DFT results

When CuMg₂InSe₄ (I4̄2m) (temperature: 600, bands: hse06, carriers: holes, doping: 19) is calculated with phonons at Γ and the response to a field (r2SCAN+rVV10), the low-frequency dielectric constant used as input to AMSET is 8.8 and the effective polar optical phonon energy is 32 meV.